First-principles data

DFT-r2SCAN gives Zn_i in cubic gallium monophosphide (remark: the guest may have taken a host atom's site; this charge state isn't settled) a Bader charge of the Zn atom in charge state 0 of 0.61 e.
DFT-r2SCAN predicts that Zn_C in cubic diamond (carbon) has a Bader charge of the Zn atom in charge state 0 of 0.91 e, a Bader charge of the Zn atom in charge state -1 of 0.87 e and a Bader charge of the Zn atom in charge state -2 of 0.83 e.
r2SCAN+rVV10 predicts that a top Zn atom (originally bonded to 5 F) carrying 1 Cl (the surface has 1 F fewer) on ZnF2(110) (1.65 nm² cell) has a Zn Bader charge of 1.49 e, a Zn atom outward displacement of 0.07 Å, a d_min(Zn–surface) of 2.03 Å and a number of bonds still linking the Zn atom to the surface of 5.
r2SCAN+rVV10 gives a neutral Zn atom on Al's site in clean (110) surface of AlAs (1.36 nm² surface cell) a Bader charge of the Zn atom (in the top atomic layer) of 0.54 e, a Bader charge of the Zn atom (in the second atomic layer) of 0.58 e, a Bader charge of the Zn atom (in the third atomic layer) of 0.58 e, a Bader charge of the Zn atom (in the fourth atomic layer) of 0.59 e and a Bader charge of the Zn atom (in the sixth atomic layer) of 0.59 e.
r2SCAN+rVV10 predicts that a top Zn atom (originally bonded to 4 F and 1 O) carrying 1 CH3 (the surface has 1 F fewer) on fluorinated ZnO(10-10) in the wurtzite structure, 11.9×10¹⁴ F/cm² (1.34 nm² surface cell) (remark: the surface is metastable, as it has a lower form) has a Zn Bader charge of 1.07 e, a sum of the Bader charges of the ligands of -0.29 e, a Zn atom outward displacement of 1.69 Å, a d_min(Zn–surface) of 1.94 Å and a number of bonds still linking the Zn atom to the surface of 2.
DFT-r2SCAN gives Zn_Si in low quartz (silicon(IV) oxide) (remark: this charge state isn't settled) a Bader charge of the Zn atom in charge state +3 of 1.41 e, a Bader charge of the Zn atom in charge state +2 of 1.36 e and a Bader charge of the Zn atom in charge state 0 of 1.54 e.
r2SCAN+rVV10 predicts that a top Zn atom (originally bonded to 4 Cl) carrying 1 C2H5 (the surface has 1 Cl fewer) on (100) face of ZnCl2 in the δ phase (1.82 nm² surface cell) has a Zn Bader charge of 1.07 e, a sum of the Bader charges of the ligands of -0.35 e, a Zn atom outward displacement of 0.16 Å, a d_min(Zn–surface) of 2.34 Å and a number of bonds still linking the Zn atom to the surface of 3.
DFT-r2SCAN predicts that Zn_Zr in HfZrO4 (hafnium zirconate) (P-1) (alloy with an ordered atomic arrangement) has a Bader charge of the Zn atom in charge state 0 of 1.41 e and a Bader charge of the Zn atom in charge state -2 of 1.40 e.